1. amorphous InGaZnO4 with a low mass density of 5.24 g cm⁻³, Zn atom (bonded to 4 O; 3.64 Å from the defect) at interstitial H (charge +1; as a hydroxyl; nearest metals In at 2.6 Å, In at 2.7 Å, In at 2.7 Å, Zn at 2.7 Å and Zn at 3.6 Å): r2SCAN (remark: not checked against measurements; a learned potential made the glass; without the cell's charged background, about 0.2 eV higher per unit of positive charge; with the core hole its sign may differ) initial-state Zn 1s binding-energy shift (relative to its element's mean in the defect-free film) 0.58 eV, initial-state Zn 1s binding-energy shift (relative to the same atom without the defect) 0.07 eV